Crystal & Symmetry & System & Method & Surface energy [J/m2] \\
\hline
Fr4SnTe4 & I-42m & (001) surface & r²SCAN+rVV10 & 0.16 \\
tetragonal LuCr$_2$Ga$_4$(001) surface & I4/mmm & - & DFT (r2SCAN) & 1.11 \\
K2VMnH6 & Fm-3m & (110) surface & r²SCAN+rVV10 & 0.92 \\
rhombohedral YScO$_2$(01-18) surface & R-3m & - & DFT (r2SCAN) & 0.94 \\